First-principles data

1. Rb6TaNbSe6Te2 (Cm): DFT-LDA (remark: doubtful: it includes the strain energy of another functional's geometry) enthalpy of formation -1.07 eV/atom
2. 2H-NbTe2 (P63/mmc), sheet, 1 layer: HISS vacuum work function 5.27 eV
3. AlBAs2 (R3m): GGA-PBEsol calculated band gap 0.44 eV
4. cubic potassium hexafluoromanganate: r2SCAN+rVV10 largest single-site spin moment (m_max) 2.567 Bohr magnetons
5. Ga3AlSeTe5 (Cm), (010) surface, 6.2 Å film: HISS electron affinity 3.85 eV
6. Ir3Si2 (P-3m1): GGA-PBEsol (remark: without LO-TO splitting) highest Γ-point phonon frequency 390 cm-1
7. La-Pt-Cu-Ga compound LaPt4CuGa2 (R-3m): optB88-vdW electronic DOS in a window of about ±0.4 eV centered on the Fermi energy 0.401 states/eV per atom
8. zirconium sulfide Zr2S3 (P-31c), neutral S vacancy, supercell size: 40 atoms: r2SCAN+SOC electronic DOS in a window of about ±0.4 eV centered on the Fermi energy 0.457 states/eV per atom
9. niobium ruthenium germanide NbRu3Ge2 (P4/mmm): r²SCAN enthalpy of formation -0.26 eV/atom
10. Li2SrAsH (Cmcm), (100) surface, 6.3 Å film: GGA-PBEsol surface energy γ 0.75 J/m2
11. Ca-Zn-Ga compound Ca2ZnGa6 (C2/m), (110) surface, 10.1 Å slab: WC (remark: doubtful: it includes the strain energy of another functional's geometry) surface energy γ 0.99 J/m2
12. Cd2HgSSe2(110) surface (Cmc21), 12.8 Å slab: HISS+SOC calculated band gap 2.15 eV
13. cesium rhodium oxide Cs4RhO4 (I4/m), (100) surface, 12.9 Å slab: GGA-PBEsol (remark: not the ground state; doubtful: two programs disagree under PBEsol) magnetic moment per atom 0.33 μ_B/atom
14. Hf3PTe3(010) surface (P21/m), 5.7 Å slab: r2SCAN+SOC (remark: doubtful: it includes the strain energy of another functional's geometry) surface energy γ 0.99 J/m2
15. V-Mo-Rh compound V5Mo4Rh (P4/mmm), (110) surface, 4.3 Å slab: HSE12 vacuum work function 4.62 eV
16. HfNb2V3N6 (P3m1), Zr substituting for Nb (site 2 of 2), 1 in 8: r2SCAN+rVV10 electronic DOS in a window of about ±0.4 eV centered on the Fermi energy 0.366 states/eV per atom